Calculated properties

Formula	Space group	Functional	Average distance d_avg from Sc to the 4 nearest atoms [angstrom]
ScGa3Al2P6	C222, no. 21	DFT-HSE06	2.531